With DFT-HSE06, we obtain for oxygen interstitial defect in a-Ga-Zn-O, Ga/Zn = 5/1 (site hosting a peroxide anion at net defect charge 0, cation–O distances 1.98 Å (Ga) and 2.02 Å (Zn) for one atom, 1.89 Å (Ga) and 2.06 Å (Zn) for the other) (remark: a learned potential made the glass; not checked against measurements, and a related check on crystals missed; a single hole may be bound too weakly; one site in one model; includes a lasting rearrangement of the glass) a transition level below conduction band (0/-1) of 1.15 eV and a transition level above valence band (0/-1) of 2.25 eV.

Calculations on F at the O position next to a H interstitial defect in alpha-Al2O3 (spin state with total moment 1 μB for defect charge +1 and 0 μB for defect charge 0) with DFT-r2SCAN (remark: one charge is never the lowest (negative U); one vibration describes it poorly; such values missed their lab check) yield a Huang Rhys factor (charge +1, from the geometry of charge 0) of 62, an effective phonon energy (charge +1, along the +1/0 configuration coordinate) of 43 meV, a Huang Rhys factor (charge 0, from the geometry of charge +1) of 46, an effective phonon energy (charge 0, along the +1/0 configuration coordinate) of 53 meV and an emission width at 0 K (electron capture at charge +1) of 0.62 eV.

Calculations on the reaction O-SiH3* + iPrOH → O-SiH2(OiPr)* + H2 (co-reactant's ligand exchange; following O-H* + SiH3(NiPr2) → O-SiH3* + HNiPr2; the grafted Si is bonded to one O of the surface) on hydroxylated α-cristobalite SiO2(101) (single silanols, 4.9 OH/nm²) (calculated in a cell of 1.63 square nanometers) with HSE06-D3(BJ)//r2SCAN+rVV10 with a CCSD(T) cluster correction (remark: r2SCAN+rVV10 missed its lab check on barriers; a higher saddle may lie on the way) yield an activation barrier (from the adsorbed state) of 1.66 eV, a transition-state energy (relative to the separated reactants) of 0.78 eV and a reverse barrier (from the adsorbed products) of 2.25 eV.

Calculations on a Ga atom (bonded to 4 O; 3.60 Å from the defect) at interstitial H (charge -1; as H on metal; nearest metals Ga at 1.5 Å, In at 2.3 Å, Ga at 2.3 Å, Ga at 3.5 Å and Ga at 3.5 Å) in amorphous indium-gallium oxide (1:5 In:Ga) with DFT-r2SCAN (remark: such values missed their lab check; a learned potential made the glass; usually not the lowest form at this charge; includes a lasting rearrangement of the glass) yield a quadrupole coupling C_Q of ⁷¹Ga of 26.4 MHz and a field-gradient asymmetry η of 0.66.

Calculations on the reaction Zr(N(CH3)2)3(Cp)* + H* → Zr(N(CH3)2)3* + CpH* on Si-terminated ZrSi2(021) (axes c < a < b) with r2SCAN+rVV10//rev-vdW-DF2 (remark: this method puts whole depositions too far uphill) yield a reaction energy (each species adsorbed separately) of -0.66 eV.

With PBEsol on HSE06 geometries, we obtain for Lu at the Hf position in m-HfO2 (charge 0, spin 1/2, about C1 symmetry, nucleus: O with 2 Hf at 2.01 to 2.03 Å and 1 Lu at 2.24 Å, 2.85 Å from the atom with the most spin) (remark: a lower, rearranged state exists) an isotropic ¹⁷O hyperfine coupling a of -2.60 MHz, an axial ¹⁷O hyperfine coupling b (A∥ = a + 2b) of -8.36 MHz, a quadrupole coupling eQVzz/h of ¹⁷O of 1.22 MHz and a net spin on the atom (in its Voronoi cell) of 0.053 electrons.

With DFT-r2SCAN, we obtain for t-phase ZrO2 (P42/nmc) with 12.5% Gd (cation-site basis) and 3.12% compensating O vacancies (O-site basis) (epitaxially strained to the (111) plane of the polar phase at -2% biaxial strain, in its own lowest-energy orientation, single Zr28Gd4O62 SQS) (remark: the same calculation in r2SCAN+rVV10 missed its lab check) an energy relative to the antipolar Pbca film of -44.2 meV per formula unit.

With DFT-r2SCAN, we obtain for interstitial C in monoclinic ZrO2 [P21/c] (net spin 0 μB at charge +4 and 1 μB at charge +3, in a metastable form at charge +4) (remark: one charge is never the lowest (negative U); such values missed their lab check) a relaxation energy (charge +4, from the geometry of charge +3) of 2.03 eV, a Huang Rhys factor (charge +4, from the geometry of charge +3) of 42, an effective phonon energy (charge +4, along the +4/+3 configuration coordinate) of 45 meV, a relaxation energy (charge +3, from the geometry of charge +4) of 1.63 eV, a Huang Rhys factor (charge +3, from the geometry of charge +4) of 29 and an effective phonon energy (charge +3, along the +4/+3 configuration coordinate) of 52 meV.

With DFT-r2SCAN, we obtain for a vacant Cd site next to a vacant Te site in cubic CdTe (in the q = +2 charge state) (remark: such values missed their lab check, which had only other elements) an initial-state Te 3d binding-energy shift from the perfect crystal (mean over 2 atoms 4.9 Å from the defect's centre, the higher in value of 2 sorts there) of 0.69 eV, an initial-state Cd 3d binding-energy shift from the perfect crystal (mean over 2 atoms 5.3 Å from the defect's centre) of 0.81 eV, an initial-state Cd 3d binding-energy shift from the perfect crystal (one atom 5.7 Å from the defect's centre) of 0.14 eV and an initial-state Cd 3d binding-energy shift from the perfect crystal (mean over 2 atoms 5.8 Å from the defect's centre) of 0.33 eV.

With DFT-HSE06, we obtain for C_O point defect close to the interface of amorphous SiO2 on amorphous InGaZnO4 (at a depth of 4.0 Å in amorphous InGaZnO4 from interface 1) (remark: one site in one model; the glass itself may hold the carrier; includes a wider rearrangement of the stack; an unsure charge correction; this method missed its lab check) a transition level above valence band of amorphous InGaZnO4 (+6/+4) of 2.61 eV.

Calculations on the reaction NH2(surface) + 1/2 F2(g) → F(surface) + 1/2 N2(g) + H2(g) on F-exchanged β-Si3N4(10-10) (initially 4.5 NH2 and 4.5 NH per nm², 3.0 NH2 per nm² replaced by F) (simulation cell with a 1.32 nm² cross-section parallel to the surface) with rev-vdW-DF2//r2SCAN+rVV10 (remark: not checked against measurements) yield a mean reaction energy (from zero up to this coverage) of -2.87 eV.

With DD-PBE0 on HSE06 geometries, we obtain for Zn on In's site next to Zn on In's site in bixbyite In2O3 [Ia-3] (charge -1, spin 1/2, on the In site with 6 O at a mean 2.18 Å and the In site with 6 O at a mean 2.19 Å, about C1 symmetry, nucleus: In with 6 O at 2.15 to 2.26 Å, 4.06 Å from the atom with the most spin) (remark: this charge is never the stable one) a quadrupole coupling eQVzz/h of ¹¹⁵In of -121 MHz and a net spin on the atom (in its Voronoi cell) of -0.001 electrons.